First-principles data

Calculations on CrFCl2 [Immm] ((001) biaxial strain, ε = +1%) with HSE (remark: doubtful: the k-points may have missed a band edge, or a crossing of bands) yield a me* of 1.13 m₀.
With GGA-PBEsol, we obtain for NaYbO2 [R-3m] a me* of 0.38 m₀.
With GLLB-SC, we obtain for NiAs-type MgTe [P63/mmc] (+0.5% uniaxial deformation along [1-100]) a me* of 0.32 m₀.
Calculations on MgY2O4 [Cmce] with r²SCAN yield a me* of 1.18 m₀.